{"compound": "initially clean InP(110) after adsorption of 12.2 I atoms per nm²", "system": "A = 1.47 nm² per surface cell", "method": "r2SCAN+rVV10", "remark": "a lower structure may exist; a rebuilt layer, which a real surface needn't reach; from a provisional projection", "ICOHP_avg(I–In) for introduced I bound to 2 In (the highest of them more than 0.6 Å above that I) [eV]": -3.11, "average I-In bond order (ICOBI) for added I bonded to 2 In (at least one of them more than 0.6 Å above the I)": 0.56}